Calculated properties

| compound | space group | system | functional | ionization energy [eV] |
|---|---|---|---|---|
| Ga2PAs | C2/m | (001) surface, 6.7 Å film | HSE06@PBE | 5.34 |